Formula & Space group & System & Functional & Approximate Al share of the projected DOS at the Fermi level [%] & Approximate Ti share of the projected DOS at the Fermi level [%] \\
\hline
cubic aluminum (Al) & Fm$\bar{3}$m & Ti randomly substituted for Al, 5.8 defects per 100 lattice sites & r2SCAN on PBEsol geometries & 55 & 45 \\